Calculated properties

MACE-MPA-0 (machine-learned potential) predicts that Ca2LaNbO6 (#146) (-2% equibiaxial strain in (0001)) has an E(ε) − E(0) of 8.331 meV per atom and a mean in-plane stress (negative in compression) of -4.555 GPa.
r²SCAN gives AlB2-type B2Mg (-3% axial strain in the [11-20] direction) (remark: doubtful) an E(ε) − E(0) of 11.55 meV per atom.
PBEsol gives Pb4SSe2Te (#10) (-1.6% equibiaxial strain in (001)) an E(ε) − E(0) of 2.989 meV per atom and a mean in-plane stress (negative in compression) of -1.091 GPa.
rigid-ion Morse (force field) gives calcium titanate-type Al2MgO4 (+2.25% strain along [100], no Poisson relaxation) an E(ε) − E(0) of 6.163 meV per atom and a stress along the uniaxial loading direction (positive for tension) of 10.01 GPa.
SOGGA predicts that scheelite LaNbO4 (-3% axial strain in the [001] direction) has an E(ε) − E(0) of 5.571 meV per atom and a stress along the uniaxial loading direction (positive for tension) of -4.130 GPa.
CHGNet 0.3.0 (machine-learned potential) predicts that AuCa2Co3 (#166) (-1% equibiaxial strain in (10-10)) has an E(ε) − E(0) of 1.336 meV per atom and a mean in-plane stress (negative in compression) of -1.270 GPa.
r²SCAN predicts that B2NP (#115) (-2% equibiaxial strain in (001)) has an E(ε) − E(0) of 11.96 meV per atom and a mean in-plane stress (negative in compression) of -11.05 GPa.
optPBE-vdW gives CsCl-type KH (Pm-3m) (+2.4% biaxial strain in the (001) plane, other dimensions held) an E(ε) − E(0) of 3.190 meV per atom and a mean in-plane stress (negative in compression) of 1.191 GPa.
r²SCAN gives GeLi2S2Se2Sr (#5) (+2% equibiaxial strain in (001)) an E(ε) − E(0) of 4.717 meV per atom and a mean in-plane stress (negative in compression) of 1.624 GPa.
PBEsol predicts that cubic O2Zn (+1% biaxial (110) strain at constant perpendicular cell length) has an E(ε) − E(0) of 2.117 meV per atom and a mean in-plane stress (negative in compression) of 3.446 GPa.
Hartree-Fock gives Al3P2As (I-4m2) (+1.5% biaxial strain in the (001) plane, other dimensions held) an E(ε) − E(0) of 5.293 meV per atom and a mean in-plane stress (negative in compression) of 2.958 GPa.
r²SCAN+rVV10 predicts that Sr2AlO3H (I4mm) (+3% biaxial strain in the (110) plane) has an E(ε) − E(0) of 16.77 meV per atom and a mean in-plane stress (negative in compression) of 6.508 GPa.
MACE-MPA-0+D3(BJ) (machine-learned potential) gives AcO6ScTe (#149) (+1% axial strain in the [0001] direction) an E(ε) − E(0) of 0.535 meV per atom and a stress along the uniaxial loading direction (positive for tension) of 1.169 GPa.
PBEsol predicts that Zn2Hg4Se5Te (P3m1) (+2% biaxial strain in the (10-10) plane) has an E(ε) − E(0) of 4.954 meV per atom and a mean in-plane stress (negative in compression) of 1.484 GPa.
LDA gives S3SeSn2 (#46) (-3% biaxial (001) strain at constant perpendicular cell length) an E(ε) − E(0) of 15.30 meV per atom and a mean in-plane stress (negative in compression) of -3.785 GPa.
MACE-MPA-0 (machine-learned potential) predicts that Cd4S3Se (#139) (+2% axial strain in the [100] direction) has an E(ε) − E(0) of 2.138 meV per atom and a stress along the uniaxial loading direction (positive for tension) of 1.543 GPa.